| formula | space group | case | experiment | method | remark | result |
|---|---|---|---|---|---|---|
| Hg3Zn2SeTe4 | Cm | - | - | DFT (PBE) | - | formation enthalpy -0.29 eV per atom |
| 4H-zinc monosulfide | P6_3mc | Ga-for-Zn substitution (site 2 of 2), doped at 1 in 16, biaxially strained by +1.6% in the (0001) plane | - | DFT (PBEsol) | doubtful: the moment doesn't fit the electron count, so bands are partly filled on this k-mesh | total spin moment per cell 0.669 Bohr magnetons; maximum local spin moment 0.188 Bohr magnetons |
| Zr4CN3 | Pm-3m | neutral C self-interstitial, 32 atoms per supercell | - | DFT (PBEsol) | - | near-Fermi-level density of states (DOS, window half-width ≈ 0.4 eV) 0.265 states/eV per atom |
| HfTiSi2 | Pmc21 | (010) surface, 10.2 Å film | - | DFT (PBEsol) | - | mean distance to the closest neighbouring atom 2.496 angstrom; geometric slab thickness excluding atomic radii 9.258 angstrom; smallest interatomic separation 2.372 angstrom |
| Mg2CdC3N6 | C2/m | - | - | PET-OMat-S (machine-learned potential) | - | compression modulus 90 GPa |
| ZrCl (zirconium(I) chloride) | - | two-dimensional structure | - | DFT (PBEsol) | - | workfunction 3.83 eV |
| LuOF | R-3m | - | - | r2SCAN meta-GGA | - | atomic volume 12.5 Å³ per atom |
| scandium gallium aluminum oxide (Sc2GaAlO6) | Cm | neutral vacant O site (next to 2 Al and 1 Sc), 30-atom supercell, referenced to the pure elements | - | DFT (PBEsol) | - | formation energy E_f 5.74 eV |
| paraguanajuatite (dibismuth triselenide) | - | - | formation enthalpy -33.5 kcal/mol (298 K, high-temperature calorimetry) | SevenNet-0 (machine-learned potential) | doubtful: it includes the strain energy of another functional's geometry | formation enthalpy -0.39 eV per atom |
| CdHg2ZnS4 | Cm | - | - | MACE-MPA-0 (machine-learned potential) | - | lowest zone-centre optic mode frequency (negative when imaginary) 25.20 cm^-1 |
| SnGeS2Se2 | Pm | - | - | rev-vdW-DF2 | - | calculated minimum direct band gap 0.283 eV |
| Zr4CAs4(100) | I4/mmm | slab thickness = 4.6 Å | - | DFT (PBEsol) | - | ionisation energy 4.35 eV |
| Pb6S5Se | C2/m | (100) surface, 12.6 Å film | - | DFT (PBEsol) | - | EA 3.58 eV |
| potassium copper sulfide (KCu4S3) | P4/mmm | neutral vacant Cu site, 32-atom supercell, referenced to the pure elements | - | PET-MAD-S 1.6 (machine-learned potential) | - | formation energy E_f 0.39 eV |
| Sc2Si3N4O3 | P-421m | - | - | MACE-MPA-0 (machine-learned potential) | - | highest Γ-point phonon frequency of the simulation cell 1055 cm^-1 |
| HfZrCN | P3m1 | - | - | PET-OMAD-S (machine-learned potential) | - | atomic volume 12.0 Å³ per atom |
| intermetallic AuAg | Pmmn | - | - | DFT (PBEsol) | - | atomic volume 16.8 Å³ per atom |
| Cd4Zn4Se3Te5 | Pm | - | - | PW91 | - | electron effective mass m* 0.07 m0 |
| Na2HCl | - | (11-20)-cut slab, slab thickness ca. 7 Å, Miller indices {110} in the underlying cubic lattice, I substitution at the outermost Cl positions | - | DFT-LDA | - | ionisation energy 5.46 eV |
| yttrium lutetium oxide (YLuO3) | P3m1 | - | - | MACE-MPA-0 (machine-learned potential) | - | atomic volume 13.3 Å³ per atom |
| TiNb2CN2 | P-3m1 | neutral N-on-C antisite defect, 24 atoms per supercell | - | DFT (PBE) | - | average outward movement of the atoms coordinating the defect site 0.063 angstrom; displacement d_max of the most displaced host atom 0.068 angstrom |
| bismuth indium selenide (BiInSe3) | - | Ga-for-In substitution in a sheet, -0.8% in-plane biaxial strain, 1 in 7 substituted | - | DFT (PBE) | - | calculated widest DOS gap near the Fermi level E_F 1.086 eV; calculated energy separation between the highest filled and lowest empty states 1.086 eV |
| In (indium metal) | R-3m | neutral single vacancy, 27 atoms per supercell | - | r2SCAN meta-GGA | - | near-Fermi-level density of states (DOS, window half-width ≈ 0.4 eV) 0.432 states/eV per atom |
| CdI2-type stannic selenide | - | - | smallest direct gap 1.97 eV (CdI2 type, single crystal, 77 K, allowed direct transitions, optical absorption edge) | HSEsol | - | calculated minimum direct band gap 1.469 eV |